- MnSr4O5 (P-1): r2SCAN+U (remark: the magnetic order is undecided) magnetic moment 0.50 μB per atom
- CrS (R3m): DFT (r2SCAN) largest atomic moment 3.12 μB, magnetisation 0.00 T, size of the spin polarisation at Fermi level 0.0 %, lead of parallel spins over the best other order -170.5 meV per magnetic atom; vs experiment: CrS (C2/c): ordered moment = 3.4 μB (for Cr, 77 K)
- ScLiCs2Br6 (P-3m1): DFT (r2SCAN) density 3.98 g/cm³, energy above competing phases -15 meV/atom, cohesive energy 3.52 eV/atom
- RhCr2O4 (Fd-3m): r2SCAN+U magnetic moment 0.43 μB per atom
- Mn2OsO6H3 (P6_3cm): r2SCAN+rVV10 calculated band gap 0.00 eV
- GaCoMn8 (Pmn2_1): DFT (r2SCAN) formation energy -0.09 eV per atom
- AuAgCs2Cl6 (P-1), element: Au: PBEsol+U+V mean U by linear response 6.25 eV, mean V to the ligands by linear response 0.09 eV, d share of the valence-band top by PBEsol+U+V 36 %
- MnLi2Se2 (Fdd2): r2SCAN+rVV10 volume 20.8 Å³ per atom
- Sr2GdPd4As4 (Pmmm): DFT (r2SCAN) magnetic moment 0.65 μB per atom
- Ir2Os3Hf4Sb4 (P-42m), ISPIN = 1: DFT (PBE) calculated band gap 0.06 eV
- Na4ON6 (Cmce): DFT (r2SCAN) magnetic moment 0.00 μB per atom
- iron(I) hydride (FeH) (Fm-3m): DFT (r2SCAN) volume 6.8 Å³ per atom
- PbGeTeO6 (P312): AFQMC on cohesion (with the RPA's size correction) cohesive energy by AFQMC 4.37 eV per atom, share of the cohesive energy that comes from correlation 55 %
- Mn3Na2F12 (R-3): r2SCAN+U density 3.43 g/cm³, energy above competing phases 28 meV/atom
- Co2YSrO6 (Cm): DFT (r2SCAN) volume 10.8 Å³ per atom
- trichromium tetroxide (Cr3O4) (Immm): r2SCAN+U largest atomic moment 2.71 μB, magnetisation 0.00 T, size of the spin polarisation at Fermi level 0.0 %, lead of parallel spins over the best other order -88 meV per magnetic atom